Q: What does transition-state theory on HSE06-D3(BJ)//r²SCAN+rVV10 give for the reaction O-H* + CoCp2 → O-Co(C5H5)* + CpH (CoCp2 = bis(cyclopentadienyl)cobalt) at a full inhibitor layer of bis(dimethylamino)dimethylsilane (bound by SiMe2(NMe2)2 + H* → SiC4H12N* + C2H7N; 0.7 per nm²) on methylated a-SiO2 (SiOCH model) with 2.8 Si-CH3 and 1.4 OH per nm² (1.45 nm² cell, gas at 10 Pa) (remark: not checked against measurements; its electronic state is in doubt; one patch of a glass that a learned potential made; the slab may have a lower form; with estimated vibrations)?
A: The −k_B d ln k_des/d(1/T) of the gaseous product at 250 °C is 0.87 eV and the 250 °C desorption rate constant of the gaseous product, as log10(k/s⁻¹) is 10.8.